Q: What does r²SCAN give for the (100) surface of AgVOF4 [P21/c] (ending in F over AgO)?
A: The unoccupied surface-state position below the conduction band edge is 0.15 eV and the isotropic part of the surface stress tensor (positive for tension) is 0.7 N/m.

Task: estimate the r²SCAN result for a dilute Al solute in Heusler Co2MnSi [Fm-3m] (remark: it replaces Si; with a chemical potential of -1.51 eV for the replaced atom).
Answer: E_sol relative to the pure solute element -1.13 eV